DFT results

| formula | functional | remark | result |
|---|---|---|---|
| tetragonal SnO₂(110) grown on orthorhombic Rb₂PtS₂(013), fit 3 | r2SCAN+rVV10 with HSE06 band edges | - | valence-band edge of SnO₂ above that of Rb₂PtS₂ -2.48 eV; conduction-band edge of SnO₂ above that of Rb₂PtS₂ -2.03 eV |
| P4/nmm SrHCl(001) on I4/mmm Rb2HgO2(001), fit 2 | r2SCAN+rVV10 with HSE06 band edges | - | valence-band edge of SrHCl above that of Rb₂HgO₂ -3.12 eV; conduction-band edge of SrHCl above that of Rb₂HgO₂ -1.48 eV |
| scheelite CaWO₄(001) grown on orthorhombic AlGaN₂(100) [wurtzite (11-20)] | r2SCAN+rVV10 with HSE06 band edges | - | valence-band edge of CaWO₄ above that of AlGaN₂ -1.65 eV; conduction-band edge of CaWO₄ above that of AlGaN₂ -0.461 eV |
| fluorite ThO₂(111) grown on rhombohedral RbHoS₂(0001) | r2SCAN+rVV10 with HSE06 band edges | 4f levels left out | valence-band edge of ThO₂ above that of RbHoS₂ -4.51 eV; conduction-band edge of ThO₂ above that of RbHoS₂ -1.63 eV |
| F-43m CuCl(110) on I-42d CuGaS2(110) | r2SCAN+rVV10 with HSE06 band edges | - | valence-band edge of CuCl above that of CuGaS₂ 0.0112 eV; conduction-band edge of CuCl above that of CuGaS₂ 0.191 eV |
| rock-salt MgO(100) grown on cubic BaF₂(110) | r2SCAN+rVV10 with HSE06 band edges | - | valence-band edge of MgO above that of BaF₂ 3.58 eV; conduction-band edge of MgO above that of BaF₂ 1.44 eV |
| cubic ScF₃(110) grown on hexagonal WS₂(0001) | r2SCAN+rVV10 with HSE06 band edges | - | valence-band edge of ScF₃ above that of WS₂ -6.80 eV; conduction-band edge of ScF₃ above that of WS₂ 0.493 eV |
| orthorhombic LaYO₃(100) grown on cubic CoCr₂O₄(110) | r2SCAN+rVV10 with HSE06 band edges | - | valence-band edge of LaYO₃ above that of CoCr₂O₄ -1.76 eV; conduction-band edge of LaYO₃ above that of CoCr₂O₄ 0.743 eV |